{"formula": "4H-silicon carbide", "case": "Na-for-C substitution (NaC), 4H polytype, hexagonal (h) C site, charge +3, Na relaxed off the site, like an interstitial beside a vacancy", "xc": "r2SCAN", "interatomic distance between Na and the closest of the silicon atoms neighboring it or its unrelaxed position [Å]": 2.28, "k_stretch(Na–Si) for the Si closest to Na among those adjacent to it or to its initial site [eV/Å²]": 8.6, "sodium–carbon separation (2 closest C atoms neighbouring Na or its initial position) [Å]": 2.31, "k_stretch(Na–C) for the 2 nearest C neighbouring Na or its starting site [eV/Å²]": 3.1, "sodium–silicon separation (2nd–3rd closest Si atoms neighbouring Na or its initial position) [Å]": 2.40, "k_stretch(Na–Si) for the 2nd–3rd nearest Si neighbouring Na or its starting site [eV/Å²]": 6.8}